{"formula": "CaBa2O2F2(001) surface", "sg": "I4/mmm", "case": "top layer F, then Ba", "xc": "r2SCAN", "outward displacement of the outermost F atoms relative to the slab centre [Å]": -0.05}
{"formula": "SnAu2Gd2(100) surface", "sg": "P4/mbm", "case": "top layer half a plane of Sn, then Au", "xc": "r2SCAN", "outward displacement of the outermost Sn atoms relative to the slab centre [Å]": -0.29}
{"formula": "In2Ba4Te2S5(001) surface", "sg": "P4/mbm", "case": "top layer half a plane of Te, then In", "xc": "r²SCAN+rVV10", "outward displacement of the outermost Te atoms relative to the slab centre [Å]": 0.03}
{"formula": "NiAg2Ba2O2Se2(103) surface", "sg": "I4/mmm", "case": "top layer half a plane of OSe2, then BaAg", "xc": "r2SCAN", "outward displacement of the outermost O atoms relative to the slab centre [Å]": -0.51}
{"formula": "Co4FeMn3(101) surface", "sg": "P4/mmm", "case": "top layer half a plane of Fe, then Co", "xc": "r2SCAN", "outward displacement of the outermost Fe atoms relative to the slab centre [Å]": -0.06}
{"formula": "Al9Co2Eu(10-10) surface", "sg": "P6/mmm", "case": "top layer half a plane of EuAl, then 2 Al", "xc": "r2SCAN", "outward displacement of the outermost Eu atoms relative to the slab centre [Å]": -0.64, "outward displacement of the outermost Al atoms relative to the slab centre [Å]": 0.12}
{"formula": "Ni4Co3(107) surface", "sg": "I4/mmm", "case": "top layer Ni4Co3, then Ni4Co3", "xc": "r2SCAN", "outward displacement of the outermost Ni atoms relative to the slab centre [Å]": -0.03, "outward displacement of the outermost Co atoms relative to the slab centre [Å]": -0.05}
{"formula": "MoTaN(101) surface", "sg": "P4/nmm", "case": "top layer MoN, then Ta", "xc": "r2SCAN", "outward displacement of the outermost Mo atoms relative to the slab centre [Å]": -0.09, "outward displacement of the outermost N atoms relative to the slab centre [Å]": -0.22}
{"formula": "Hf3Nb2Ga3", "sg": "P63/mcm", "case": "(10-11) surface, ending in half a plane of Hf over Ga", "xc": "r2SCAN", "outward displacement of the outermost Hf atoms relative to the slab centre [Å]": -0.30}
{"formula": "hexagonal BiNa3(10-11) surface", "sg": "P6_3/mmc", "case": "top layer Na, then 2 Na", "xc": "r²SCAN+rVV10", "outward displacement of the outermost Na atoms relative to the slab centre [Å]": -0.42}
{"formula": "Zr2CO(010) surface", "sg": "C2/c", "case": "top layer O (out of Zr2CO), then Zr2C (out of Zr2CO) and Zr2CO", "xc": "r2SCAN", "outward displacement of the outermost O atoms relative to the slab centre [Å]": -0.28}
{"formula": "MnMgGe(001) surface", "sg": "P4/nmm", "case": "top layer Mg, then Ge", "xc": "r2SCAN", "outward displacement of the outermost Mg atoms relative to the slab centre [Å]": -0.12}
{"formula": "Al4InAgTe8(100) surface", "sg": "C2", "case": "top layer Te (out of AlTe2), then AlTe (out of AlTe2) and Te", "xc": "r²SCAN+rVV10", "outward displacement of the outermost Te atoms relative to the slab centre [Å]": 0.03}
{"formula": "cubic Sn3Y(111) surface", "case": "top layer Sn3Y, then Sn3Y", "xc": "r2SCAN", "outward displacement of the outermost Y atoms relative to the slab centre [Å]": -0.23, "outward displacement of the outermost Sn atoms relative to the slab centre [Å]": 0.11}
{"formula": "MgGe2O5(001) surface", "sg": "P-1", "case": "top layer half a plane of GeO2, then O", "xc": "r2SCAN", "outward displacement of the outermost Ge atoms relative to the slab centre [Å]": -0.56}
{"formula": "Sr2LaTa3O11", "sg": "Immm", "case": "(010) surface, ending in half a plane of O over half a plane of O and Sr2LaTa3O3", "xc": "r2SCAN", "outward displacement of the outermost O atoms relative to the slab centre [Å]": -0.46}
{"formula": "La6N3SeS2(001) surface", "sg": "C2/m", "case": "top layer half a plane of N, then La and S", "xc": "r2SCAN", "outward displacement of the outermost N atoms relative to the slab centre [Å]": -0.67}
{"formula": "Ni3C(0001) surface", "sg": "R-3c", "case": "top layer half a plane of C, then 3 Ni", "xc": "r2SCAN", "outward displacement of the outermost C atoms relative to the slab centre [Å]": -0.20}
{"formula": "Ta4SiC2(130) surface", "sg": "Cmcm", "case": "top layer Si, then Ta", "xc": "r2SCAN", "outward displacement of the outermost Si atoms relative to the slab centre [Å]": 0.18}
{"formula": "Ba3Ge2B6O16", "sg": "P-1", "case": "(010) surface, ending in Ba over O", "xc": "r2SCAN", "outward displacement of the outermost Ba atoms relative to the slab centre [Å]": -0.37}
{"formula": "NiYBC(001) surface", "sg": "P4/nmm", "case": "top layer YC, then B", "xc": "r2SCAN", "outward displacement of the outermost Y atoms relative to the slab centre [Å]": -0.03, "outward displacement of the outermost C atoms relative to the slab centre [Å]": 0.02}
{"formula": "scheelite-type HfSiO4", "sg": "I41/a", "case": "(001) surface, ending in 2 O over HfSi", "xc": "r2SCAN", "outward displacement of the outermost O atoms relative to the slab centre [Å]": 0.03}
{"formula": "rhombohedral GaLaO3(10-11) surface", "case": "top layer half a plane of LaO, then O", "xc": "r2SCAN", "outward displacement of the outermost La atoms relative to the slab centre [Å]": -0.01, "outward displacement of the outermost O atoms relative to the slab centre [Å]": -0.27}
{"formula": "B19′ CuZr(011) surface", "case": "top layer Cu, then Zr", "xc": "r2SCAN", "outward displacement of the outermost Cu atoms relative to the slab centre [Å]": -0.04}
{"formula": "Y4Al2O9", "sg": "P21/c", "case": "(20-1) surface, ending in half a plane of AlO2 over half a plane of Y4O5, half a plane of AlO2 and AlO2", "xc": "r2SCAN", "outward displacement of the outermost Al atoms relative to the slab centre [Å]": -0.31}
{"formula": "Ti6Li2O13(110) surface", "sg": "C2/m", "case": "top layer O, then O and TiO", "xc": "r2SCAN", "outward displacement of the outermost O atoms relative to the slab centre [Å]": -0.02}
{"formula": "4H-ZnS(10-10) surface", "case": "top layer half a plane of Zn2S2, then ZnS", "xc": "r2SCAN", "outward displacement of the outermost Zn atoms relative to the slab centre [Å]": -0.51, "outward displacement of the outermost S atoms relative to the slab centre [Å]": 0.16}
{"formula": "Ag2CrO2", "sg": "P-3m1", "case": "(10-10) surface, ending in AgO over Cr", "xc": "r2SCAN", "outward displacement of the outermost Ag atoms relative to the slab centre [Å]": -0.25, "outward displacement of the outermost O atoms relative to the slab centre [Å]": -0.01}
{"formula": "LiSrP", "sg": "P63/mmc", "case": "(10-10) surface, ending in Li (out of LiP) over P (out of LiP) and 2 Sr", "xc": "r2SCAN", "outward displacement of the outermost Li atoms relative to the slab centre [Å]": -0.07}
{"formula": "C4H10N2O10Zn(100) surface", "sg": "C2/c", "case": "top layer O, then 2 H", "xc": "r²SCAN+rVV10", "outward displacement of the outermost O atoms relative to the slab centre [Å]": -0.58}
{"formula": "NbMgF6(11-1) surface", "sg": "C2/m", "case": "top layer half a plane of F, then F", "xc": "r2SCAN", "outward displacement of the outermost F atoms relative to the slab centre [Å]": 0.01}
{"formula": "Sn2Ti6N(10-11) surface", "sg": "P-3m1", "case": "top layer 2 Ti, then TiSn", "xc": "r2SCAN", "outward displacement of the outermost Ti atoms relative to the slab centre [Å]": -0.19}